Computed values

r²SCAN with spin–orbit coupling predicts that Cs<sub>4</sub>Au<sub>2</sub>O (C2/m) has a r2SCAN gap with the coupling of 0.94 eV.
DFT (r2SCAN) gives MgInGa<sub>6</sub> (Pmm2) a quadrupole coupling size (In) of 99.9 MHz and a highest NQR line (In) of 16.6 MHz.
r²SCAN+rVV10 predicts that KLiMgCl<sub>4</sub> (P2<sub>1</sub>/m) has a formation energy of -2.15 eV/atom.
DFT (r2SCAN) predicts that Zr<sub>5</sub>Ru<sub>6</sub>Zn (Immm) has a wavelength (dip in reflectance) of 520 nm and a reflectance (dip in reflectance) of 48 %.